DFT results

We ran r2SCAN on Sc$_5$Si$_2$Sb$_2$ (#64) and found that its average volume per atom is 21.5 A^3/atom.
When SrAg$_2$GeSe$_4$ (#82) is calculated with HSE06, the average volume per atom is 29.4 A^3/atom.
We ran r2SCAN on Li24CoNb7O28 (P1) and found that its average volume per atom is 9.8 A^3/atom.
We ran r2SCAN on VMn$_2$NiP$_2$ (#26) and found that its average volume per atom is 12.2 A^3/atom.